formula  system  theory  remark  energy required to break the bond at T = 0 K [eV]
gas-phase Ru(CO)(NH3) fragmentation yielding Ru(CO) and NH3  -  B2GP-PLYP-D3(BJ)//ωB97X-D3(BJ)  not checked against measurements  1.28
gas-phase Ru(O2CH)3 fragmentation yielding Ru(O2CH)2 and O2CH  -  B2GP-PLYP-D3(BJ)//ωB97X-D3(BJ)  not checked against measurements  3.40
the gas-phase dissociation Hf(OMe)4(NHMe2) → Hf(OMe)3(NHMe2) + OCH3  -  ωB97M-V//ωB97X-D3(BJ)  not checked against measurements  5.16
reaction SbH3(g) → SbH2(g) + H(g)  -  ωB97M-V//ωB97X-D3(BJ)  not checked against measurements  2.77
gas-phase dissociation RhMeCl2 → RhCl2 + CH3  -  ωB97M-V//ωB97X-D3(BJ)  not checked against measurements; a ground state's spin is unsure  1.85
gas-phase dissociation Ti(SiH3)(OMe)3 → Ti(SiH3)(OMe)2 + OCH3  -  B2GP-PLYP-D3(BJ)//ωB97X-D3(BJ)  not checked against measurements  4.55
the gas-phase dissociation SiCl3(OiPr) → SiCl2(OiPr) + Cl  -  PBE0-D3(BJ)//ωB97X-D3(BJ)  not checked against measurements  4.70
the gas-phase dissociation GeMe2I2 → GeMe2I + I  -  r2SCAN-D4//ωB97X-D3(BJ)  not checked against measurements  2.84
the gas-phase dissociation HfCl(OMe)3 → Hf(OMe)3 + Cl  -  ωB97M-V//ωB97X-D3(BJ)  not checked against measurements  5.45
reaction GeH3(OH)(g) → GeH2(OH)(g) + H(g)  -  B2GP-PLYP-D3(BJ)//ωB97X-D3(BJ)  not checked against measurements  3.46
gas-phase TiCl3(OSiH3) fragmentation yielding TiCl3 and SiH3O  -  B2GP-PLYP-D3(BJ)//ωB97X-D3(BJ)  not checked against measurements  4.98
reaction COS(g) → CO(g) + S(g)  -  r2SCAN-D4//ωB97X-D3(BJ)  not checked against measurements  3.65
gas-phase dissociation GaCl2(NEt2) → GaCl(NEt2) + Cl  -  r2SCAN-D4//ωB97X-D3(BJ)  not checked against measurements  4.28
gas-phase dissociation 1,4-C6H4(NH2)2 → C6H7N2 (SMILES [NH]c1ccc(N)cc1) + H  parent molecule: 1,4-diaminobenzene  ωB97M-V//ωB97X-D3(BJ)  not checked against measurements  3.65
gas-phase dissociation Ta(tBu)F4 → TaF4 + tBu  -  PBE0-D3(BJ)//ωB97X-D3(BJ)  not checked against measurements  2.51
reaction AlF2Br(g) → AlF2(g) + Br(g)  -  B2GP-PLYP-D3(BJ)//ωB97X-D3(BJ)  not checked against measurements  4.22
the gas-phase dissociation PtMe → Pt + CH3  -  PBE0-D3(BJ)//ωB97X-D3(BJ)  not checked against measurements; a ground state's spin is unsure  2.97
the gas-phase dissociation BH3(PMe3) → BH2(PMe3) + H  -  B2GP-PLYP-D3(BJ)//ωB97X-D3(BJ)  not checked against measurements  3.86
gas-phase dissociation GaCl2(SMe) → GaCl(SMe) + Cl  -  B2GP-PLYP-D3(BJ)//ωB97X-D3(BJ)  not checked against measurements  4.20
the gas-phase dissociation ScOCl → ScCl + O  -  CCSD(T)//ωB97X-D3(BJ)  not checked against measurements; a ground state's spin is unsure  7.11
gas-phase dissociation SiEtCl2 → SiEtCl + Cl  -  ωB97M-V//ωB97X-D3(BJ)  not checked against measurements  3.28
gas-phase dissociation GaMe3(C2H4) → GaMe3 + C2H4  -  r2SCAN-D4//ωB97X-D3(BJ)  not checked against measurements  0.25
reaction AlHF2(g) → AlF2(g) + H(g)  -  PBE0-D3(BJ)//ωB97X-D3(BJ)  not checked against measurements  3.43
Co–O bond in gas-phase CoO  -  r2SCAN-D4//ωB97X-D3(BJ)  not checked against measurements  4.50